First-principles data

* Mo(110) (clean) vs. a-SiO2 (4.1 OH nm⁻²), initial uptake of MoO2Cl2 after the inhibitor butylphosphonic acid (100 Pa; a full layer wherever it stays), under 10 Pa of precursor: transition-state theory on optB88-vdW//r2SCAN+rVV10 (no better than guessing on published processes) (remark: r2SCAN+rVV10 missed its lab check on sticking probabilities; first steps on ideal surfaces, not a film's selectivity; one patch of a glass that a learned potential made; the slab has a lower form; this approach missed its lab check on selectivity) lg of the substrate-to-substrate uptake rate ratio, Mo(110) divided by SiO2, T = 250 °C -26.9
* macedonite (O3PbTi), P at the Ti position: HSE (remark: this method missed its lab check on levels) no-phonon line energy for hole trapping by the defect in charge state 0 2.69 eV, Franck–Condon shift for hole capture at charge 0 1.00 eV, mean energy of the phonons coupled to hole capture by a centre of charge 0 74 meV, lower limit of the Huang-Rhys parameter for hole capture at q = 0 13.4, classical nonradiative hole-trapping barrier (defect charge 0 before capture) 0.72 eV, PL peak position for radiative hole capture by the 0 charge state 1.69 eV
* α-Ge, Ge vacancy, lowest-energy configuration for each charge state: DD-r2SCAN (remark: the spin is unsure) double acceptor level (−1/−2) above Ev 0.40 eV, shift per unit pressure of the (-1/-2) defect level measured from the valence band edge, ET − EV -13 meV/GPa, pressure dependence of the (-1/-2) level depth below EC, d(EC − ET)/dP 61 meV/GPa
* scission of C2H5* into CH3CH* and H* on the (011) face of IrSi terminated by Si (axes b < a < c): RPBE//rev-vdW-DF2 barrier height from the adsorbed reactant to the transition state 1.22 eV
* the gas-phase dissociative ionization e⁻ + Rh(CO)(NO) → Rh(NO)⁺ + CO + 2 e⁻: B2GP-PLYP-D3(BJ)//ωB97X-D3(BJ) (remark: not checked against measurements) 0 K thermochemical threshold energy 10.13 eV
* fourth transition state in the aqueous cleavage of the Si-N bond of SiF2-NH in the ring SiF2NH(SiH2NH)2 (a cluster model of silicon nitride) by HF, 3 further explicit waters, etchant at 1 mol/L, associative path; at this point: Si-N breaks: ωB97M-V/SMD//B3LYP-D4 Wiberg bond index of the Si–N bond to the leaving group 0.10, partial charge on the central Si from IAO population analysis 1.95 e, IAO charge on the leaving N -1.01 e
* molybdenum film growth reaction Mo(CH2CHCHCH2)3(g) + 3 CH3CH2OH(g) → Mo(s) + 3 CH3CHO(g) + 6 C2H4(g): ωB97M-V with measured sublimation enthalpies (remark: this method missed its lab check) enthalpy change of the reaction at 298 K 1.21 eV
* Mo2N (space group I4_1/amd): PBEsol + non-self-consistent spin-orbit coupling on rescaled r2SCAN geometries (remark: not checked against measurements) bulk Sharvin conductance per unit area in the [100] direction at room temperature 0.941 ×10¹⁵ S/m²
* hydroxylated monoclinic HfO2(-111), with 2.3 terminal OH and 2.3 bridging OH per nm², band of the Hf-O stretch of OH bonded to Hf (one mode per cell) at the reacting site after the step O-H* + HfI4 → O-HfI3* + HI, 1.3 nm² cell: GGA-PBEsol (remark: the product may have lower forms) avg. bond length (stretching bonds) 1.997 Å
* gaseous MoOCl(OtBu), name: (tert-butoxo)chlorooxomolybdenum: r2SCAN-D4//ωB97X-D3(BJ) (remark: not checked against measurements) IE_v 8.00 eV, adiabatic ionization energy (AIE) 7.61 eV, EA_vert 1.17 eV, adiabatic EA 1.35 eV, vertical detachment energy of the anion 1.48 eV
* reaction AlCpI* → Al(Cp)* + I* on Al-terminated Al3Ta(110): harmonic transition-state theory on rev-vdW-DF2 (remark: this method missed its lab check on barriers) log10 kf(200 °C) in s⁻¹ 9.9, log10 kf(300 °C) in s⁻¹ 10.5, log10 kf(400 °C) in s⁻¹ 10.8, log10 of the reverse rate constant in s⁻¹ at 300 °C, per site at unit coverages 12.0
* mono-H-terminated Si(111), one H per top-layer Si, etch step (*Si)GeCl3 + Cl(g) → *Si• + GeCl4(g) (Cl• breaking the last Ge-Si back bond, from the Ge side), surface unit cell of 1.15 nm²: RPBE//r2SCAN+rVV10 (remark: r2SCAN+rVV10 missed its lab check on barriers; its electronic state is in doubt; semilocal DFT tends to lower or remove radicals' barriers; the saddle covers only a later part of the step) ETS − EIS 0.08 eV, overall energy barrier, desorption included (largest energy rise from any state to any later state) 0.08 eV